- Cr2SbTe (P-6m2): DFT-LDA net magnetic moment 1.63 μB per atom
- HFeSe2 (Pnnm), +1.5% biaxial strain in the (100) plane: DFT-LDA net magnetic moment 0.18 μB per atom
- Ni3B2MnO8 (Pmc2_1): PBE+U net magnetic moment 0.64 μB per atom
- Co3Fe (Cmmm), +0.75% uniaxial strain along [001]: BLYP net magnetic moment 1.86 μB per atom
- SnMnN2 (P3m1), +0.75% biaxial strain in the (0001) plane: DFT-LDA net magnetic moment 0.57 μB per atom
- Hf2FeKO6 (Amm2): r2SCAN+rVV10 (remark: not the ground state) net magnetic moment 0.50 μB per atom
- Fe2CoPtNi4 (Pmm2), +4.5% uniaxial strain along [010], other dimensions held: DFT (PBEsol) net magnetic moment 1.30 μB per atom
- BaFe2TiO6 (R3): revPBE net magnetic moment 0.00 μB per atom